Calculated properties

With DFT (r2SCAN), we obtain for an O vacancy with added S near the interface of amorphous Al2O3 on amorphous SiO2 (0.6 Å into the amorphous Al2O3 from interface 1) (remark: one site in one model; a metastable level in HSE06; the glass itself may hold the carrier; the same calculation in HSE06 missed its lab check) a transition level above valence band of amorphous Al2O3 (+1/0) of 0.51 eV.